Relaxed structures from a DFT study of the reaction H2 → H* + H* (dissociative adsorption) on bare cubic TaN(100), distorted

They can include metastable forms and reference structures, such as a clean host or a free molecule. Learned potentials proposed many of the starting structures, and made any amorphous part.

A slab (H2N48Ta48), relaxed in r2SCAN+rVV10 with the first 32 atoms held:
98
Lattice="12.4087 0 0 0 12.4087 0 0 0 20" pbc="T T F"
N 0 0 6
N 3.102 0 6
N 6.204 0 6
N 9.306 0 6
Ta 1.551 1.551 6
Ta 4.653 1.551 6
Ta 7.755 1.551 6
Ta 10.858 1.551 6
N 0 3.102 6
N 3.102 3.102 6
N 6.204 3.102 6
N 9.306 3.102 6
Ta 1.551 4.653 6
Ta 4.653 4.653 6
Ta 7.755 4.653 6
Ta 10.858 4.653 6
N 0 6.204 6
N 3.102 6.204 6
N 6.204 6.204 6
N 9.306 6.204 6
Ta 1.551 7.755 6
Ta 4.653 7.755 6
Ta 7.755 7.755 6
Ta 10.858 7.755 6
N 0 9.306 6
N 3.102 9.306 6
N 6.204 9.306 6
N 9.306 9.306 6
Ta 1.551 10.858 6
Ta 4.653 10.858 6
Ta 7.755 10.858 6
Ta 10.858 10.858 6
Ta 6.389 0.007 8.133
N 10.931 1.361 8.124
N 1.309 1.597 8.128
N 4.869 1.553 8.106
N 7.732 1.786 8.136
Ta 3.096 2.914 8.146
Ta 6.212 3.316 8.146
N 1.577 4.441 8.113
N 4.455 4.643 8.09
N 7.987 4.614 8.137
N 10.819 4.892 8.053
Ta 0.177 6.19 8.138
N 4.727 7.54 8.122
N 7.507 7.81 8.109
N 11.07 7.751 8.11
N 1.5 7.979 8.141
N 7.746 10.65 8.116
N 1.762 10.788 8.128
N 10.662 10.863 8.082
N 4.647 11.06 8.089
Ta 9.207 0.018 8.196
Ta 3.088 0.101 8.204
Ta 9.49 3.1 8.214
Ta 12.212 3.142 8.177
Ta 6.225 6.024 8.184
Ta 3.004 6.216 8.204
Ta 9.291 6.359 8.217
Ta 9.299 9.144 8.162
Ta 3.27 9.273 8.179
Ta 5.981 9.315 8.152
Ta 12.401 9.522 8.156
Ta 0.022 12.239 8.173
Ta 1.64 1.441 10.221
Ta 7.885 1.44 10.231
Ta 10.755 1.428 10.223
Ta 4.542 1.47 10.206
Ta 10.836 4.603 10.211
Ta 4.607 4.748 10.204
Ta 7.781 4.743 10.21
Ta 1.668 4.777 10.213
Ta 1.679 7.663 10.227
Ta 4.559 7.685 10.216
Ta 7.832 7.672 10.195
Ta 10.764 7.707 10.2
Ta 4.56 10.922 10.203
Ta 10.783 10.936 10.201
Ta 1.633 10.961 10.22
Ta 7.859 10.959 10.217
N 0.018 3.068 10.349
N 6.197 3.124 10.332
N 6.18 9.322 10.323
N 12.405 9.326 10.326
N 6.225 0.01 10.426
N 3.094 3.091 10.443
N 0.024 6.232 10.416
N 12.403 0.01 10.519
N 9.267 3.086 10.515
N 6.197 6.238 10.531
N 3.079 9.316 10.529
N 9.29 9.289 10.49
N 9.334 6.186 10.664
N 3.121 0.001 10.845
N 3.12 6.193 10.877
N 9.308 12.381 10.909
H 11.314 4.308 12.294
H 10.612 4.614 12.366

A slab (H2N48Ta48, net moment 0.1 μB), relaxed in r2SCAN+rVV10 with the first 32 atoms held:
98
Lattice="12.4087 0 0 0 12.4087 0 0 0 20" pbc="T T F"
N 0 0 6
N 3.102 0 6
N 6.204 0 6
N 9.306 0 6
Ta 1.551 1.551 6
Ta 4.653 1.551 6
Ta 7.755 1.551 6
Ta 10.858 1.551 6
N 0 3.102 6
N 3.102 3.102 6
N 6.204 3.102 6
N 9.306 3.102 6
Ta 1.551 4.653 6
Ta 4.653 4.653 6
Ta 7.755 4.653 6
Ta 10.858 4.653 6
N 0 6.204 6
N 3.102 6.204 6
N 6.204 6.204 6
N 9.306 6.204 6
Ta 1.551 7.755 6
Ta 4.653 7.755 6
Ta 7.755 7.755 6
Ta 10.858 7.755 6
N 0 9.306 6
N 3.102 9.306 6
N 6.204 9.306 6
N 9.306 9.306 6
Ta 1.551 10.858 6
Ta 4.653 10.858 6
Ta 7.755 10.858 6
Ta 10.858 10.858 6
N 10.956 1.35 8.12
N 4.85 1.479 8.13
N 1.306 1.66 8.11
N 7.638 1.798 8.099
Ta 3.134 2.933 8.141
N 1.643 4.454 8.129
N 7.966 4.556 8.138
N 4.414 4.754 8.088
N 10.738 4.881 8.097
N 4.756 7.564 8.119
N 11.059 7.678 8.125
N 7.516 7.88 8.109
N 1.436 7.998 8.103
N 7.85 10.662 8.128
N 1.751 10.76 8.136
N 10.607 10.959 8.064
N 4.533 11.088 8.1
Ta 9.147 0.068 8.157
Ta 3.045 0.155 8.183
Ta 9.464 3.057 8.166
Ta 12.234 3.169 8.153
Ta 6.146 3.282 8.167
Ta 6.245 6.064 8.167
Ta 0.135 6.17 8.187
Ta 2.953 6.27 8.166
Ta 9.253 6.363 8.177
Ta 9.346 9.139 8.156
Ta 3.259 9.264 8.163
Ta 6.031 9.383 8.155
Ta 12.338 9.486 8.179
Ta 0.02 12.242 8.189
Ta 6.335 12.381 8.192
Ta 1.616 1.467 10.178
Ta 4.64 1.517 10.203
Ta 7.769 1.477 10.177
Ta 10.812 1.565 10.184
Ta 4.716 4.65 10.17
Ta 1.512 4.724 10.196
Ta 7.745 4.719 10.199
Ta 10.898 4.658 10.175
Ta 1.58 7.676 10.176
Ta 4.609 7.739 10.189
Ta 7.79 7.661 10.18
Ta 10.821 7.699 10.196
Ta 10.94 10.844 10.198
Ta 1.586 10.934 10.199
Ta 4.701 10.867 10.179
Ta 7.707 10.93 10.195
N 0.015 3.082 10.449
N 3.096 3.102 10.436
N 0.056 9.278 10.432
N 9.283 9.298 10.417
N 0.001 0.039 10.523
N 6.229 3.097 10.467
N 9.293 3.121 10.471
N 3.116 6.161 10.544
N 3.1 9.319 10.476
N 6.214 9.281 10.45
N 9.316 12.379 10.506
N 6.194 0.024 10.612
N 6.179 6.22 10.568
N 9.329 6.172 10.593
N 12.398 6.227 10.592
N 3.149 12.393 10.607
H 11.211 10.431 12.31
H 10.8 11.079 12.35

A slab (H2N48Ta48, net moment 0.1 μB), relaxed in r2SCAN+rVV10 with the first 32 atoms held:
98
Lattice="12.4087 0 0 0 12.4087 0 0 0 20" pbc="T T F"
N 0 0 6
N 3.102 0 6
N 6.204 0 6
N 9.306 0 6
Ta 1.551 1.551 6
Ta 4.653 1.551 6
Ta 7.755 1.551 6
Ta 10.858 1.551 6
N 0 3.102 6
N 3.102 3.102 6
N 6.204 3.102 6
N 9.306 3.102 6
Ta 1.551 4.653 6
Ta 4.653 4.653 6
Ta 7.755 4.653 6
Ta 10.858 4.653 6
N 0 6.204 6
N 3.102 6.204 6
N 6.204 6.204 6
N 9.306 6.204 6
Ta 1.551 7.755 6
Ta 4.653 7.755 6
Ta 7.755 7.755 6
Ta 10.858 7.755 6
N 0 9.306 6
N 3.102 9.306 6
N 6.204 9.306 6
N 9.306 9.306 6
Ta 1.551 10.858 6
Ta 4.653 10.858 6
Ta 7.755 10.858 6
Ta 10.858 10.858 6
Ta 6.407 0.005 8.142
N 4.704 1.372 8.12
N 1.535 1.73 8.145
N 7.717 1.761 8.106
Ta 12.255 3.112 8.125
N 7.727 4.47 8.134
N 4.699 4.847 8.105
N 10.879 4.841 8.132
Ta 0.172 6.208 8.114
Ta 6.409 6.216 8.132
N 4.705 7.579 8.119
N 1.538 7.943 8.137
N 7.742 7.963 8.113
Ta 12.258 9.33 8.145
N 7.749 10.673 8.136
N 4.701 11.046 8.108
N 10.85 11.05 8.089
Ta 0.164 12.406 8.115
Ta 3.02 0.003 8.226
Ta 9.172 0.013 8.228
N 10.881 1.383 8.154
Ta 3.242 3.102 8.203
Ta 5.995 3.109 8.153
Ta 9.417 3.108 8.24
N 1.545 4.479 8.155
Ta 3.019 6.208 8.224
Ta 9.184 6.213 8.224
N 10.887 7.589 8.154
Ta 3.248 9.31 8.2
Ta 6.008 9.315 8.153
N 1.554 10.687 8.155
Ta 9.441 9.316 8.265
Ta 1.691 1.436 10.244
Ta 4.554 1.481 10.226
Ta 7.851 1.533 10.206
Ta 10.76 1.629 10.233
Ta 10.76 4.567 10.22
Ta 4.551 4.71 10.215
Ta 7.859 4.657 10.226
Ta 1.678 4.755 10.242
Ta 1.685 7.645 10.236
Ta 4.552 7.693 10.222
Ta 7.851 7.693 10.208
Ta 10.773 7.796 10.228
Ta 10.801 10.766 10.229
Ta 4.555 10.921 10.217
Ta 7.844 10.89 10.222
Ta 1.699 10.964 10.248
N 6.179 3.104 10.346
N 6.182 9.306 10.341
N 0.022 0.003 10.358
N 6.243 0.002 10.424
N 12.406 3.101 10.358
N 0.017 6.199 10.369
N 6.24 6.194 10.413
N 0.023 9.279 10.364
N 9.361 0.005 10.611
N 3.078 3.1 10.56
N 3.085 9.305 10.56
N 9.251 3.096 10.739
N 9.364 6.191 10.654
N 9.23 9.285 10.652
N 3.142 -0.001 10.912
N 3.141 6.201 10.882
H 11.324 10.571 12.357
H 10.617 10.856 12.428

A slab (H2N48Ta48, net moment 1.2 μB), relaxed in r2SCAN+rVV10 with the first 32 atoms held:
98
Lattice="12.4087 0 0 0 12.4087 0 0 0 20" pbc="T T F"
N 0 0 6
N 3.102 0 6
N 6.204 0 6
N 9.306 0 6
Ta 1.551 1.551 6
Ta 4.653 1.551 6
Ta 7.755 1.551 6
Ta 10.858 1.551 6
N 0 3.102 6
N 3.102 3.102 6
N 6.204 3.102 6
N 9.306 3.102 6
Ta 1.551 4.653 6
Ta 4.653 4.653 6
Ta 7.755 4.653 6
Ta 10.858 4.653 6
N 0 6.204 6
N 3.102 6.204 6
N 6.204 6.204 6
N 9.306 6.204 6
Ta 1.551 7.755 6
Ta 4.653 7.755 6
Ta 7.755 7.755 6
Ta 10.858 7.755 6
N 0 9.306 6
N 3.102 9.306 6
N 6.204 9.306 6
N 9.306 9.306 6
Ta 1.551 10.858 6
Ta 4.653 10.858 6
Ta 7.755 10.858 6
Ta 10.858 10.858 6
N 10.671 4.821 8.026
N 11.019 7.605 8.019
N 4.817 1.395 8.13
N 11.021 1.394 8.125
N 1.355 1.74 8.096
N 7.574 1.751 8.103
N 1.704 4.495 8.148
N 7.922 4.494 8.135
N 4.455 4.837 8.105
N 4.819 7.598 8.133
N 1.356 7.939 8.097
N 7.579 7.941 8.109
Ta 3.198 9.194 8.15
N 1.711 10.689 8.138
N 7.927 10.693 8.131
N 4.463 11.038 8.103
N 10.659 11.04 8.096
Ta 2.989 0.112 8.155
Ta 9.195 0.123 8.164
Ta 3.194 2.994 8.169
Ta 9.439 3.014 8.181
Ta 6.089 3.229 8.154
Ta 12.269 3.236 8.172
Ta 0.046 6.081 8.205
Ta 6.295 6.109 8.173
Ta 2.991 6.322 8.169
Ta 9.235 6.336 8.197
Ta 9.427 9.188 8.169
Ta 6.096 9.426 8.172
Ta 12.263 9.412 8.176
Ta 0.089 12.305 8.169
Ta 6.304 12.322 8.158
Ta 1.582 1.498 10.162
Ta 7.776 1.468 10.17
Ta 10.823 1.531 10.185
Ta 4.619 1.551 10.188
Ta 4.705 4.633 10.176
Ta 1.543 4.723 10.198
Ta 7.701 4.7 10.19
Ta 1.612 7.689 10.165
Ta 7.767 7.67 10.178
Ta 4.642 7.753 10.195
Ta 4.719 10.831 10.169
Ta 1.525 10.934 10.19
Ta 7.72 10.892 10.184
Ta 10.921 10.865 10.167
N 0.047 3.06 10.423
N 9.259 3.089 10.432
Ta 10.902 4.639 10.367
Ta 10.831 7.771 10.356
N 0.056 9.312 10.428
N 9.267 9.345 10.418
N 3.089 3.119 10.488
N 6.218 3.074 10.486
N 3.146 6.182 10.548
N 9.308 6.15 10.476
N 0.006 6.252 10.487
N 3.099 9.322 10.467
N 6.23 9.277 10.506
N 3.134 12.383 10.525
N 9.315 12.372 10.533
N 6.176 0.015 10.555
N 12.4 0.033 10.567
N 6.171 6.213 10.584
H 10.99 4.532 12.139
H 10.75 7.88 12.129

A slab (H2N48Ta48, net moment 1.3 μB), relaxed in r2SCAN+rVV10 with the first 32 atoms held:
98
Lattice="12.4087 0 0 0 12.4087 0 0 0 20" pbc="T T F"
N 0 0 6
N 3.102 0 6
N 6.204 0 6
N 9.306 0 6
Ta 1.551 1.551 6
Ta 4.653 1.551 6
Ta 7.755 1.551 6
Ta 10.858 1.551 6
N 0 3.102 6
N 3.102 3.102 6
N 6.204 3.102 6
N 9.306 3.102 6
Ta 1.551 4.653 6
Ta 4.653 4.653 6
Ta 7.755 4.653 6
Ta 10.858 4.653 6
N 0 6.204 6
N 3.102 6.204 6
N 6.204 6.204 6
N 9.306 6.204 6
Ta 1.551 7.755 6
Ta 4.653 7.755 6
Ta 7.755 7.755 6
Ta 10.858 7.755 6
N 0 9.306 6
N 3.102 9.306 6
N 6.204 9.306 6
N 9.306 9.306 6
Ta 1.551 10.858 6
Ta 4.653 10.858 6
Ta 7.755 10.858 6
Ta 10.858 10.858 6
N 10.867 7.595 8.043
Ta 2.915 0.01 8.11
Ta 9.113 0.01 8.127
N 4.625 1.381 8.138
N 10.827 1.378 8.147
N 1.565 1.748 8.125
N 7.762 1.749 8.121
Ta 3.28 3.118 8.133
Ta 9.487 3.124 8.135
N 10.872 4.831 8.053
N 4.628 4.855 8.117
Ta 2.915 6.215 8.125
Ta 9.166 6.207 8.145
N 4.627 7.577 8.14
N 7.78 7.941 8.123
N 1.561 7.959 8.119
Ta 3.283 9.313 8.134
Ta 9.49 9.306 8.133
N 7.766 10.682 8.149
N 4.627 11.049 8.113
N 10.826 11.056 8.12
Ta 0.117 0.007 8.234
Ta 6.312 0.008 8.234
Ta 6.076 3.115 8.235
N 1.56 4.474 8.164
N 7.77 4.486 8.155
Ta 6.321 6.213 8.24
Ta 6.081 9.309 8.23
N 1.566 10.682 8.151
Ta 12.261 3.118 8.28
Ta 0.109 6.211 8.277
Ta 12.263 9.307 8.27
Ta 1.453 1.487 10.213
Ta 7.658 1.485 10.211
Ta 4.745 1.567 10.221
Ta 10.939 1.581 10.228
Ta 4.738 4.61 10.209
Ta 1.466 4.694 10.234
Ta 7.652 4.705 10.234
Ta 1.461 7.689 10.208
Ta 7.649 7.685 10.216
Ta 4.737 7.778 10.224
Ta 4.748 10.822 10.205
Ta 10.943 10.815 10.212
Ta 1.457 10.908 10.227
Ta 7.659 10.905 10.226
N 3.087 -0.001 10.381
N 3.12 3.096 10.381
N 9.277 3.074 10.354
Ta 10.904 4.582 10.408
N 3.087 6.201 10.397
N 9.281 6.2 10.373
Ta 10.904 7.816 10.396
N 3.12 9.309 10.375
N 9.282 9.332 10.35
N 9.286 12.407 10.386
N 0.08 3.077 10.618
N 12.346 6.196 10.581
N 0.081 9.319 10.606
N 6.246 3.097 10.654
N 6.14 6.198 10.706
N 6.247 9.298 10.654
N 6.151 12.403 10.708
N 12.354 12.405 10.693
H 10.814 4.46 12.181
H 10.814 7.937 12.169
